crystal	symmetry	theory	result
triclinic Ti2Mn3Li4O10	P-1, triclinic	r2SCAN+U	formation energy from the elements -2.5 eV per atom
Y36W5SeO72	P-1	r2SCAN meta-GGA	theoretical band gap Eg 3.3 eV
monoclinic Nb24TmLa7O72	Cm, monoclinic	r2SCAN meta-GGA	formation energy from the elements -3.1 eV per atom
triclinic TcTa15Ag16O48	P1, triclinic	r2SCAN meta-GGA	largest atomic magnetic moment 1.03 μ_B; magnetization 0.00 T; magnetic energy difference ΔE = E_other − EFM (lowest-energy other order) -4 meV per magnetic atom